Crystal & Space group & System & Functional & Result & observed \\
\hline
pyrochlore Ta₂Pb₂O₇ & Fd3̄m, No. 227 & - & r²SCANh & volume 13.9 Å³/atom & - \\
MgKBr₃ & Pnma, No. 62 & - & HSE06 & calculated least direct gap 5.23 eV & - \\
IrGaPtSiS₂ & P2₁, No. 4 & gap: own, wavelength: 248, thickness: 500 & r2SCAN & calculated Kane energy of the transition across the least direct gap 1.03 eV & - \\
Zn₆Nd₂Ge₃ & P6̄2m, No. 189 & - & r²SCAN, quasi-harmonic to first order & mean linear thermal expansion at 300 K by r2SCAN 16.6 10⁻⁶/K; mean linear thermal expansion from 300 to 1000 K by r2SCAN 17.1 10⁻⁶/K; mean Grüneisen parameter at 300 K by r2SCAN 1.96; thermal pressure coefficient at 300 K by r2SCAN 4.19 MPa/K & - \\
Au₂Zn₂CuAgSi₂Te₈ & P4̄, No. 81 & temperature: 600, bands: hse06, carriers: holes, doping: 19 & phonons at Γ and the response to a field (r²SCAN) & static permittivity, as AMSET was given it 14.7; polar phonon's effective energy 14 meV & - \\
ordered Mg₀.₅Cd₀.₅ & P6̄m2, No. 187 & ISPIN = 1 & r2SCAN & formation energy -0.06 eV/atom & CdMg (Pmma): formation enthalpy = -16.7 kJ/mol (298 K) \\
CuAu-ordered In₀.₅Al₀.₅As & P4̄m2, No. 115 & - & r²SCAN+rVV10 & shear modulus 35 GPa; Young's modulus 91 GPa & - \\
ordered GeTe₀.₅Se₀.₅ & R3̄m, No. 166 & - & Meep, on r²SCAN with the gap of HSE06 & wire-grid extinction ratio at 193 nm 1.5 dB; wire-grid transmittance at 193 nm 14 % & - \\
TaTiFeO₆ & P4₂nm, No. 102 & - & r²SCAN+U & net magnetic moment 0.00 μB/atom & - \\
Cu₂Bi₄O₉ & P4̄2₁c, No. 114 & temperature: 300 & Boltzmann equation in PET-MAD, on a structure that the potential relaxed and DFT didn't & share of the lattice thermal conductivity that is tunnelling between modes at 300 K by the Boltzmann equation in a learned potential 49.06 %; share of the heat-carrying phonons' scattering that is by four-phonon collisions at 300 K by the Boltzmann equation in a learned potential 12.6 %; free path beyond which half of the heat is carried at 300 K by the Boltzmann equation in a learned potential 11.0 nm; lattice thermal conductivity along a at 300 K by the Boltzmann equation in a learned potential 1.21 W/(m K); lattice thermal conductivity along b at 300 K by the Boltzmann equation in a learned potential 1.21 W/(m K); lattice thermal conductivity along c at 300 K by the Boltzmann equation in a learned potential 0.88 W/(m K) & - \\
ZnAg₄P₁₂ & P2₁/c, No. 14 & - & r2SCAN & density 4.51 g/cm³; energy above competing phases 26 meV/atom; cohesive energy 3.23 eV/atom & - \\
Mo₂Si & Fddd, No. 70 & - & r2SCAN & volume 14.4 Å³/atom & - \\
SnMgScLi₂Sb & R3m, No. 160 & - & HSE06 & volume 22.5 Å³/atom & - \\
ZnSiO₃ & Pnma, No. 62 & - & r2SCAN & static dielectric constant 19.4 & - \\
CoTe & F-43m & - & r²SCAN+rVV10 & formation energy 0.05 eV/atom & CoTe (NiAs type, P63/mmc): formation enthalpy = -37.6 kJ/mol (298 K) \\
Ta₄BaNa₃O₁₂ & Im3̄, No. 204 & - & anisotropic Eliashberg theory in r²SCAN & superconducting temperature by anisotropic Eliashberg theory in r2SCAN 0.0 K & - \\
BiBaAgTe₃ & Pnma, No. 62 & temperature: 300 & Boltzmann equation in PET-MAD, on a structure that the potential relaxed and DFT didn't & mean width of the phonons, as a share of their frequency, at 300 K by the Boltzmann equation in a learned potential 10.82 % & - \\
Cu4Ge2HI4Cl & P-3m1 & - & HSE06+D3 & formation energy -0.25 eV/atom & - \\
ScMg4Ag3In2 & P4/mmm & - & r2SCAN & volume 19.7 Å³/atom & - \\
CuNd₂SbSe₅ & Pnma, No. 62 & - & r²SCAN+rVV10 & static dielectric constant 39.1 & - \\
CaAl₃NO₂F₁₂ & Cmcm, No. 63 & - & r²SCAN+rVV10 & shear modulus 37 GPa; Young's modulus 93 GPa & - \\
SrCaIn4Sb2As2 & P21/m & (012) surface & r²SCAN+rVV10 & surface energy 0.77 J/m2 & - \\
ordered Cs₂Cd₀.₅Zn₀.₅Sn & P4₂/m, No. 84 & (100) face & r²SCAN+rVV10 & surface energy 0.32 J/m2 & - \\
VBaO₃ & P6₃/mmc, No. 194 & double counting: following, bands: r2scan, kelvin: 600, wavelength: 5000 & r²SCAN+DMFT at 600 K with no U on the anions, paramagnetic & energy of the lowest plasmon by DMFT, for the best-conducting or the mean polarisation 1.35 eV & - \\
GaZnCu₂Ni & I4mm, No. 107 & - & r2SCAN & density 8.84 g/cm³; energy above competing phases 52 meV/atom; cohesive energy 3.52 eV/atom; states at Fermi level 0.31 per eV per atom & - \\
MgAlNOF6 & Ima2 & - & r²SCAN+rVV10 & volume 12.2 Å³/atom & - \\
Ga₂Sr₃P₄ & C2/c, No. 15 & - & r2SCAN & net magnetic moment 0.00 μB/atom & - \\
Sn₃Sb₂Te₂ & R3̄m, No. 166 & - & vdW-DF3-opt2 & density 6.73 g/cm³; states at Fermi level 0.476 per eV per atom & - \\
Ag3CuBe2Si2Se8 & P-4 & donors: 10, acceptors: 10, bias: 0.3 & HSE06 with spin-orbit coupling & calculated excess of its least direct gap over that gap 0.01 eV; density-of-states mass of the n side's electrons 0.22 mₑ & - \\
Ta₇BiO₁₉ & P6̄c2, No. 188 & - & HSE06 & net magnetic moment 0.00 μB/atom & - \\
In₃ZnS₄ & R3̄m, No. 166 & - & r2SCAN & calculated least direct gap 1.24 eV & - \\
Hf₄Cr₃Ag₂Si₃O₂₄ & C2, No. 5 & - & r2SCAN & static dielectric constant 10.0 & - \\